First-principles data

compound & system & method & remark & result \\
\hline
TiN(111) surface with a full O monolayer at bulk-continuation N sites, one in three O present as O-H & MoOCl4 adsorbed, 0.93 nm² surface unit cell & r2SCAN+rVV10 & includes a rearrangement of the surface & d_min(Cl_molecule–Ti_surface) 2.34 angstrom; d_min(O_molecule–H_surface) 1.64 angstrom; d_min(Cl_molecule–H_surface) 2.05 angstrom; maximum Mo-Cl bond strain in the molecule on adsorption 11 %; total Bader charge of the adsorbed molecule -1.03 e \\
amorphous TiO2 surface with an OH density of 4.1 nm⁻² & MoCl5 adsorbed on a full inhibitor layer of trimethoxy(propyl)silane (bound by Si(nPr)(OMe)3 + H* → SiC5H13O2* + CH4O; 2.0 per nm²), less one molecule per cell,, 1.46 nm² surface unit cell & r2SCAN+rVV10 & one patch of a glass that a learned potential made & d_min(Cl_molecule–Ti_surface) 2.40 angstrom; d_min(Mo_molecule–O_surface) 1.88 angstrom; elevation of the precursor's Mo above the highest non-hydrogen atom of the undisturbed layer 0.3 angstrom; total Bader charge of the adsorbed molecule -0.28 e \\